Within transition-state theory on RPBE with r2SCAN+rVV10's prefactor, a single Ir adatom at a B step (with a triangular microfacet), with In in every second site of its edge, of Ir(111) (remark: the same calculation in r2SCAN+rVV10 missed its lab check on barriers; the adatom is metastable, as it's lower once it enters or rearranges the surface; the added element's arrangement is assumed; the prefactor is assumed, and may be tenfold off) is found to have a rate constant k(25 °C) per path for descent of the step by the exchange mechanism of 5.2e+06 s⁻¹, a rate constant k(100 °C) per path for descent of the step by the exchange mechanism of 6.9e+07 s⁻¹, a rate constant k(250 °C) per path for descent of the step by the exchange mechanism of 1.3e+09 s⁻¹ and a rate constant k(400 °C) per path for descent of the step by the exchange mechanism of 6.9e+09 s⁻¹.
Within transition-state theory on PBEsol with r2SCAN+rVV10's prefactor, an isolated Mn atom adsorbed at the B-type ledge of Cu(111) (triangular microfacet geometry) (remark: the same calculation in r2SCAN+rVV10 missed its lab check on barriers; the prefactor is assumed, and may be tenfold off; only a scale, as the barrier is under 3 kT) is found to have a rate constant k(400 °C) per path for descent of the step by the exchange mechanism of 1e+11 s⁻¹.